Q: What does DFT (PBEsol) give for RuCo in R-3m, no. 166 (remark: not the ground state; doubtful)?
A: The net magnetic moment μ is 0.28 Bohr magnetons per atom.

Q: What does DFT-LDA give for TiTaO4 in P-4m2, no. 115?
A: The net magnetic moment μ is 0.13 Bohr magnetons per atom.